crystal  system  method  new silicon–chlorine bond length in the product [Å]  new silicon–hydrogen bond length in the product [Å]
Si(100)-(2×1) passivated with one H per dimer atom (two per dimer)  etch step (*Ge)(*Si)(*SiH)SiH + HCl(g) → (*Ge)(*Si)SiHCl + *SiH2 (HCl breaking the Si-Si dimer bond; Ge in place of one of the site's Si neighbours), 1.18 nm² surface cell  r2SCAN+rVV10  2.07  1.48